Ga4AlP2Bi3 [R3m]
functional: PBEsol
N(E) within ~0.2 eV of EF: 0.117 states/eV per atom

rhombohedral Hf2N2Ta [R-3m, rhombohedral]
functional: optB86b-vdW
N(E) within ~0.2 eV of EF: 0.361 states/eV per atom

tetragonal La2ScZn3 [P4/mmm, tetragonal]
functional: N12
N(E) within ~0.2 eV of EF: 1.121 states/eV per atom

hexagonal GeNiTa [P6_3mc, hexagonal]
functional: r2SCAN+rVV10
N(E) within ~0.2 eV of EF: 0.435 states/eV per atom

tetragonal Al4As2NP [P-42m, tetragonal], +2% biaxial strain in the (001) plane, other dimensions held
functional: PBEsol
N(E) within ~0.2 eV of EF: 0.043 states/eV per atom
energy difference ΔE with respect to the unstrained lattice: 9.358 meV/atom
mean in-plane stress σ∥ (positive = tensile): 3.923 GPa

Mo3Cu [Pm-3n], on the lattice of Mo3Al
functional: r2SCAN+rVV10
remark: doubtful: the average over energy may be far from the value at the Fermi level itself, and can even change the other way
N(E) within ~0.2 eV of EF: 0.758 states/eV per atom

GaY2BP4 [Pm]
functional: HSE06
N(E) within ~0.2 eV of EF: 0.113 states/eV per atom

rhombohedral GaTeY2 [R-3m, rhombohedral]
functional: PBEsol
N(E) within ~0.2 eV of EF: 0.410 states/eV per atom
average vF: 5.272 10⁵ m/s
modulus of rigidity (Hill average): 30.33 GPa
VRH-averaged elastic modulus E: 78.68 GPa
elastic constant C11: 100.2 GPa
elastic constant C12: 35.63 GPa

trigonal C4MoSi2Ti [P3m1, trigonal], at 4 GPa
functional: optB88-vdW
N(E) within ~0.2 eV of EF: 0.239 states/eV per atom

rhombohedral Ag2InNi3 [R-3m, rhombohedral]
functional: mBEEF
N(E) within ~0.2 eV of EF: 0.741 states/eV per atom

rhombohedral copper chromium diselenide [R3m, rhombohedral], at 5 GPa
functional: LDA
N(E) within ~0.2 eV of EF: 0.228 states/eV per atom
average vF: 1.968 10⁵ m/s
spin polarisation in the vicinity of the Fermi level: 56.20 %
largest on-site spin moment: 2.710 μB

cubic AgAuScY [F-43m, cubic]
functional: PBEsol
N(E) within ~0.2 eV of EF: 0.756 states/eV per atom
average vF: 4.013 10⁵ m/s
modulus of rigidity (Hill average): 24.67 GPa
VRH-averaged elastic modulus E: 68.06 GPa
elastic constant C11: 125.1 GPa
elastic constant C12: 78.20 GPa